{"formula": "InGaZnO4 (amorphous, low density, 4.75 g/cm³)", "case": "Ga atom (neighbours O at 1.89, 1.89 and 1.91 Å; H at 1.56 Å; nearest metal Ga at 2.78 Å; 1.56 Å from the defect) at an O vacancy holding one H (charge 0; as H on metal; the missing O was bonded to 1 Ga and 2 Zn; nearest metals Ga at 1.7 Å, Zn at 2.8 Å, Zn at 2.8 Å, In at 3.0 Å and In at 3.6 Å)", "xc": "HSE06 on r2SCAN geometries", "remark": "a learned potential made the glass; this form is never the stable one in HSE06", "Ns↑ − Ns↓ in the atom's PAW sphere [electrons]": 0.001, "atomic p spin population (PAW sphere) [electrons]": 0.002, "spin-up minus spin-down d occupation in the atom's PAW sphere [electrons]": 0.001}